Simulation summary

C-type O3Y2, V_Y defect, charge -2, spin 1/2, on the Y site with 6 O at a mean 2.28 Å, about C1 symmetry, nucleus: Y with 6 O at 2.23 to 2.32 Å, 2.3 Å from the atom with the most spin | hybrid DFT (HSE06) (remark: this charge is never the stable one; the isotropic part lacks core polarization) | ⁸⁹Y Fermi contact coupling a_iso: 6.52 MHz | anisotropic ⁸⁹Y hyperfine parameter b (A∥ = a + 2b): -0.43 MHz